First-principles data

* triclinic In4AlAsSb4 (space group P1): r²SCAN+D4 computed widest gap near the Fermi level 0.257 eV, computed gap between filled and empty levels 0.257 eV